DFT (r2SCAN) predicts that a Mg substitutional on Li in Li1 Ni2 P2 (space group I4/mmm) (1-in-5 replacement) has a DOS within ~0.4 eV of EF of 0.484 states/eV per atom.

hybrid DFT (HSE06) predicts that Sc1 Zn2 (space group P-62m) has a DOS within ~0.4 eV of EF of 0.385 states/eV per atom.

r2SCAN+rVV10 gives Au substituting for Pd in PdNi3GeSi3 (space group R3) (1 in 4) a DOS within ~0.4 eV of EF of 0.388 states/eV per atom.

r2SCAN+SOC predicts that a Zn substitutional on Al (next to 4 Al, 2 Nb and 6 Ti) in Al3 Nb1 Ti2 (space group Cmmm) (1-in-18 replacement) has a DOS within ~0.4 eV of EF of 0.640 states/eV per atom.

DFT (PBEsol) gives a neutral Cu-on-As antisite in CaCu6As2 (space group P4/mmm) (36-atom cell) a DOS within ~0.4 eV of EF of 0.335 states/eV per atom.

DFT (PBEsol) gives U2 W1 (space group I4/mmm) a DOS within ~0.4 eV of EF of 2.077 states/eV per atom.

HSE03 gives Al1 C1 Ti3 (space group R-3m) a DOS within ~0.4 eV of EF of 0.514 states/eV per atom.

hybrid DFT (HSE06) predicts that Co1 Ni1 Si2 Yb1 (space group F222) (remark: doubtful) has a DOS within ~0.4 eV of EF of 0.434 states/eV per atom.

r2SCAN-L predicts that a neutral missing Au atom in Au1 Ca2 Sr2 (space group C2/m) (periodic cell with 30 atoms) has a DOS within ~0.4 eV of EF of 1.113 states/eV per atom.

hybrid DFT (HSE06) gives a Ni substitutional on Fe in Fe4 Rh1 Ta1 (space group F-43m) (1-in-16 replacement) a DOS within ~0.4 eV of EF of 0.549 states/eV per atom, a spin polarisation in the vicinity of the Fermi level of -36.36 %, a total spin magnetic moment of the cell of 41.54 μB and a highest spin moment of any atom of 2.935 μB.

DFT (r2SCAN) gives PdPt5Sn8 (space group P2/m) a DOS within ~0.4 eV of EF of 0.306 states/eV per atom.

DFT (r2SCAN) gives a Ta substitutional on Cu in triclinic copper(II) tungstate (space group P-1) (1-in-4 replacement) (remark: not the ground state) a DOS within ~0.4 eV of EF of 0.170 states/eV per atom, a total spin magnetic moment of the cell of 0.000 μB and a highest spin moment of any atom of 0.000 μB.